the reaction SiOC(CH3)(CHC(CH3)(O))* → acac* + Si* on Si-terminated CoSi2(111), acac: acetylacetonate / RPBE//rev-vdW-DF2 / activation barrier from the adsorbed reactant 0.96 eV
clean ruthenium (0001) surface, bis(cyclopentadienyl)cobalt adsorbed, slab cell with a surface area of 1.01 nm² / r2SCAN+rVV10 / shortest distance from the molecule's C to the surface's Ru 2.24 Å / elongation of the molecule's most stretched C-C bond on adsorption 4 % / net Bader charge of the adsorbed molecule -0.07 e
W substitution for Si at the (011) TB of C54 TiSi2, occupying the Si site 1.1 Å away from the GB plane, solute areal density 1/(1.13 nm²), shortest axis a, longest axis c / r2SCAN (remark: not checked against measurements) / segregation energy from a substitutional site in bulk TiSi2 (negative if bound) -0.32 eV
Mg-Si co-doped wurtzite GaN with 12.5% Mg and 12.5% Si on the cation sites, zero external stress, random alloy modelled by one Ga36Mg6Si6N48 SQS, no domain walls / HSE06 (remark: not checked against measurements) / elastic constant C11 348 GPa / elastic constant C12 128 GPa / elastic constant C13 97 GPa / elastic constant C33 367 GPa / elastic constant C44 97 GPa
the reaction COOH* → CO2* + H* on N/Ti-terminated TiN(100) / harmonic transition-state theory on RPBE//rev-vdW-DF2 / log10 of the forward rate constant in s⁻¹ (200 °C) -0.1 / log10 of the forward rate constant in s⁻¹ (300 °C) 2.0 / log10 of the forward rate constant in s⁻¹ (400 °C) 3.4 / log10 of the backward rate constant in s⁻¹ (300 °C, per site at unit coverages) 3.6
amorphous InGaZnO4, Ga atom (bonded to 4 O; 2.25 Å from the defect) at an O vacancy (charge 0; the missing O was bonded to 1 In, 2 Ga and 1 Zn; nearest metals In at 1.6 Å, Zn at 2.0 Å, Ga at 2.3 Å, Ga at 2.5 Å and Ga at 2.8 Å) / r2SCAN (remark: such values missed their lab check; a learned potential made the glass) / quadrupole coupling C_Q of ⁷¹Ga 39.2 MHz / field-gradient asymmetry η 0.12
(2×2)-O_fcc/Ir(111) at θ_O = 0.25, C atom (bonded to H and 2 C; one of 3 alike) of intact adsorbed pyridine, adsorbed at an areal density of 0.98/nm² / r2SCAN on r2SCAN+rVV10 geometries (remark: at best metastable, as a reacted form is lower) / Bader charge of C (ground state) 0.06 e / Bader charge of C (with the core hole, counting its charge) -1.26 e / adsorbate's gain of Bader electrons with the core hole (which overstates the charge transfer) 0.69 / range of the initial-state C 1s shifts over the like atoms (highest less lowest) 0.28 eV
unsupported (011) nanosheet comprising 8 cationic layers of orthorhombic Pca21-HfO2, polar along c, each face carrying 1 HCl per 37 Å² surface cell / r2SCAN+rVV10 (remark: not checked against measurements; it may have no barrier to the lower form; only metastable) / mean bond length in cation layer 1 (counted from the polarization's positive face) 2.124 Å / mean bond length in cation layer 2 (counted from the polarization's positive face) 2.137 Å / mean bond length in cation layer 3 (counted from the polarization's positive face) 2.111 Å / mean bond length in cation layer 4 (counted from the polarization's positive face) 2.119 Å / mean bond length in cation layer 5 (counted from the polarization's positive face) 2.114 Å / mean bond length in cation layer 6 (counted from the polarization's positive face) 2.119 Å
α-cristobalite SiO2(101) slab with single (Q3) silanols at a coverage of 4.9 nm⁻², Cl atom (in Cl3H3MoN2; bonded to Mo; accepting 2 H bonds from O) of the adsorbed product of the step O-MoCl4* + N2H4 → O-MoCl3(NHNH2)* + HCl (earlier: MoCl5 binds at O-H and loses Cl as HCl), adsorbed at an areal density of 0.61/nm² / r2SCAN on r2SCAN+rVV10 geometries (remark: the product may have lower forms) / Bader charge of Cl (ground state) -0.63 e / Bader charge of Cl (with the core hole, counting its charge) 0.05 e / adsorbate's gain of Bader electrons with the core hole (which overstates the charge transfer) 0.13
bare Rh(111), C atom (in C2H6N; bonded to 3 H and N; one of 2 alike) of reacted Ta(NMe2)5 (split into C8H24N4Ta (on Rh) and C2H6N (on Rh)), coverage 1.01 per nm² / PBEsol ΔSCF on r2SCAN+rVV10 geometries (remark: its lab check passed, but had no case like this; other products may be lower) / core-level C 1s binding energy (from the Fermi level, calibrated to one measured line) 285.16 eV
gas-phase dissociation SiCl2(OEt)⁻ → SiCl(OEt)⁻ + Cl / ωB97M-V//ωB97X-D3(BJ) (remark: not checked against measurements) / dissociation energy at 0 K 4.91 eV
the reaction Al(CH3CH(CH2)CH3)3Cl* + TiCl3* → Al(CH3CH(CH2)CH3)2Cl* + Ti(CH3CH(CH2)CH3)Cl3* on Al-terminated Al3Ti(110) / harmonic transition-state theory on r2SCAN+rVV10//rev-vdW-DF2 (remark: the same calculation in rev-vdW-DF2 missed its lab check on barriers; may include the slab's own magnetism; only an estimate, as no saddle converged) / log10 of the forward rate constant in s⁻¹ (200 °C, per site at unit coverages) 3.1 / log10 of the forward rate constant in s⁻¹ (300 °C, per site at unit coverages) 4.6 / log10 of the forward rate constant in s⁻¹ (400 °C, per site at unit coverages) 5.7
TaN (P-6m2), randomly distributed substitutional Si on Ta sites, 5.9 defects per 100 lattice sites, i.e. 12% of the Ta sublattice / r2SCAN on PBEsol geometries / density of states at the Fermi level 0.13 states/(eV atom)
clean W(110) vs. a-Si3N4 bearing 4.3 NH2/nm² and 4.3 NH/nm², initial uptake of HfCl4 after the inhibitor 3-hexyne (100 Pa; a layer with a one-molecule gap in each cell wherever it stays), partial pressure of the precursor: 10 Pa / transition-state theory on optB88-vdW//r2SCAN+rVV10 (no better than guessing on published processes) (remark: r2SCAN+rVV10 missed its lab check on sticking probabilities; first steps on ideal surfaces, not a film's selectivity; one patch of a glass that a learned potential made; the slab has a lower form; this approach missed its lab check on selectivity; uptake on Si3N4 may be too high; uptake on W(110) is rough) / log10 of the uptake rate on W(110) over that on Si3N4 (150 °C) -0.6
nickeline (NiAs) / HSE06 (remark: not checked against measurements; the lattice has imaginary phonons at 295 K in one or more functionals) / Fermi surface area summed over both spins 33.6 Å⁻² / mean Fermi velocity 10.1 ×10⁵ m/s / density of states at the Fermi level 0.322 states/(eV atom)
oxidation of the Si-H bond in the SiGeSn cluster model Si(SiH3)(SnH3)(OH)-H by aqueous peracetic acid, stepwise oxidative pathway, 1 M etchant, 3 added explicit waters / PBE0-D3(BJ)/SMD//B3LYP-D4 (remark: this method missed its lab check; the change with temperature is unreliable) / log10 of the Eyring rate per bond in s⁻¹ (80 °C, 1 mol/L of etchant) -2.5
Sr2Pd (Pnma), r2SCAN-relaxed structure, b < a < c / LAK / ballistic conductance per area (across the (001) plane) 0.197 ×10¹⁵ S/m² / ballistic conductance per area (across the (100) plane) 0.175 ×10¹⁵ S/m² / ballistic conductance per area (across the (010) plane) 0.155 ×10¹⁵ S/m² / ballistic conductance per area (across the (110) plane) 0.165 ×10¹⁵ S/m² / ballistic conductance per area (across the (101) plane) 0.187 ×10¹⁵ S/m² / ballistic conductance per area (across the (011) plane) 0.168 ×10¹⁵ S/m²
clean tungsten (110) surface, reaction HfCp(NMe2)3 → C11H22HfN3* + H* (by C-H scission; HfCp(NMe2)3 = (cyclopentadienyl)tris(dimethylamido)hafnium) at a full inhibitor layer of C6H6 (bound by C6H6 → C6H5* + ½ H2; 2.7 per nm²), lateral cell area 1.48 nm², under 10 Pa of gas / transition-state theory on rev-vdW-DF2//r2SCAN+rVV10 (remark: not checked against measurements; with estimated vibrations) / Arrhenius activation energy of the reaction from the adsorbed state (250 °C) 1.33 eV / log10 of the rate constant of the reaction from the adsorbed state in s⁻¹ (250 °C) -4.6 / log10 of the reaction probability per collision (250 °C) -17.2
amorphous In2O3, In atom (with a share of the trapped electrons; neighbours O at 2.18, 2.25, 2.25 and 2.26 Å; nearest metal In at 3.08 Å; 1.91 Å from the defect) at an O vacancy holding one H (charge -1; as H on metal; the missing O was bonded to 3 In; nearest metals In at 1.8 Å, In at 1.9 Å, In at 2.2 Å, In at 3.5 Å and In at 3.5 Å) / HSE06 on r2SCAN geometries (remark: such values missed their lab check, which had only other elements; a learned potential made the glass; it may ionize in a larger cell; metals trap two of the electrons, and in HSE06 such forms are almost never as stable as charge +1; the sign means little, as η is near 1) / quadrupole coupling C_Q of ¹¹⁵In 223 MHz / field-gradient asymmetry η 0.91
corundum (Al2O3), Pd_Al defect, 1E20 defects/cc, defect charge +1, free-carrier scattering off / PBEsol (partly with r2SCAN force constants) + T-matrix and Boltzmann transport (remark: the same calculation in r2SCAN missed its lab check on dopants that give free carriers; the defect's scattering is probably a little low) / lattice thermal conductivity at 300 K (perpendicular to c) 28.9 W/(m K) / lattice thermal conductivity at 300 K (along c) 29.1 W/(m K)
reaction cyclo[C(CH3)(SiCl2)CHCHCHCH]* → (MeCp)* + SiCl2* on Si-terminated ZrSi2(021) (axes c < a < b) / optB88-vdW//rev-vdW-DF2 (remark: not checked against measurements) / reaction energy (each species adsorbed separately) -0.54 eV
amorphous In-Ga-Zn oxide (In:Ga:Zn = 3:1:2), O atom (bonded to 3 In and 1 Zn; 2.66 Å from the defect) at an O vacancy (charge +2; the missing O was bonded to 2 In and 2 Zn; nearest metals Zn at 2.1 Å, In at 2.4 Å, In at 2.5 Å, Zn at 2.5 Å and In at 3.2 Å) / HSE06 on r2SCAN geometries (remark: such values missed their lab check; a learned potential made the glass) / quadrupole coupling C_Q of ¹⁷O -3.40 MHz
non-crystalline SiBCN with 8 atom % H (represented by Si28B24N54C8H10), reaction B-N + H2 → B-H + H-N of one molecule with one B-N bond, at one 1.46 Å bond picked for a low transition state, with the attacked B bonded to 1 N and 2 C, and the leaving N to 1 B and 2 Si at angles of 98° and 130° to the bond, in the product / r2SCAN+rVV10 (remark: the glass is a bond-switching model; the attacked bond doesn't fully break) / Bader charge of the attacked B 1.82 e / Bader charge of the leaving N -2.03 e / Bader charge of the molecule's attacking H -0.64 e / Bader charge of the transferred H 0.48 e
surface reaction CCHCHO_ads → CCHCO_ads + H_ads on single-crystal Co(0001) / RPBE//rev-vdW-DF2 / activation barrier from the adsorbed reactant 0.73 eV
gas-phase formation of HfF3I and AlFI2 from HfF4 and AlI3 via ligand exchange / collision-limit rate theory on PBE0-D3(BJ)//ωB97X-D3(BJ) (remark: not checked against measurements; no saddle was found, and the real rate may be far lower; the pair may be trapped as a complex) / log10 of an upper bound on the rate constant in cm³ molecule⁻¹ s⁻¹ (100 °C, high-pressure limit) -10.1 / log10 of an upper bound on the rate constant in cm³ molecule⁻¹ s⁻¹ (200 °C, high-pressure limit) -9.9 / log10 of an upper bound on the rate constant in cm³ molecule⁻¹ s⁻¹ (300 °C, high-pressure limit) -9.8 / log10 of an upper bound on the rate constant in cm³ molecule⁻¹ s⁻¹ (400 °C, high-pressure limit) -9.7
Sn-doped GaAs (F-43m, 6.9×10²⁰ cm⁻³, 3.12% of Ga sites substituted), regularly spaced neutral dopants, constrained to the pristine r2SCAN cell, no SO coupling / TASK on r2SCAN geometries (remark: the same calculation in HSE06 missed its lab check) / rise of the absorption edge (undoped host with as many electrons in rigid bands) 0.728 eV / optical effective mass (undoped host with as many electrons in rigid bands) 0.209 m_e / unscreened plasma energy (undoped host with as many electrons in rigid bands) 2.13 eV
Cd-doped polar orthorhombic HfO2 (Pca2₁) with Cd on 3.12% of cation sites and charge-compensating vacancies on 1.56% of O sites, zero pressure, one Hf31CdO63 SQS / LDA (remark: not checked against measurements) / mean optical permittivity 5.14
pristine (010) facet of Pnma NiSi (smallest lattice constant b), F atom (in CF; bonded to C) of reacted CF2 (split into CF (on Ni and Si) and F (on Si)), adsorbed at an areal density of 0.89/nm² / r2SCAN on r2SCAN+rVV10 geometries (remark: the thin slab distorts; the surface is metastable, as it has a lower form; other products may be lower) / Bader charge of F (ground state) -0.65 e / Bader charge of F (with the core hole, counting its charge) 0.01 e / adsorbate's gain of Bader electrons with the core hole (which overstates the charge transfer) 0.72
O vacancy binding two H atoms in amorphous In-Ga-Zn-O (In:Ga:Zn = 2:1:2), site mean / HSE06 (remark: a learned potential made the glass; not checked against measurements) / lowest single-hop barrier (charge 0, H moves among the metals) 0.55 eV
Mo (Im-3m), vacancy-assisted aluminum migration, substitutional on the Mo site, paired with V_Mo / optB86b-vdW on r2SCAN geometries (remark: the same calculation in r2SCAN missed its lab check on differences between solutes) / activation energy of diffusion with equilibrium vacancies 4.16 eV / activation energy of diffusion at a fixed vacancy concentration 1.26 eV
amorphous In-Ga-Zn-O (In:Ga:Zn = 1:1:4), Zn atom (bonded to 4 O at 1.90 to 2.03 Å) (the lower in coupling of 2 such), quenched sample no. 3, free of defects / HSE06 on r2SCAN geometries (remark: such values missed their lab check; a learned potential made the glass; the sign means little, as η is near 1) / quadrupole coupling C_Q of ⁶⁷Zn -20.7 MHz
β-Si3N4(0001) with 6.0 NH2/nm² and 6.0 NH/nm², band of the umbrella of CH3 bonded to N (mixed with the antisymmetric deformation of CH3 bonded to Si; 2 modes per cell) at the reacting site after the step N-H* + SiMe3(NMe2) → N-SiMe2(NMe2)* + CH4, A_cell = 1.5 nm² / PBEsol (remark: such values missed their lab check in r2SCAN+rVV10; the product may have lower forms) / harmonic wavenumber (intensity-weighted mean) 1381 cm-1